Computed values

- AlWZrC (P-3m1): r2SCAN intrinsic resistivity at 300 K 33.4 micro-ohm cm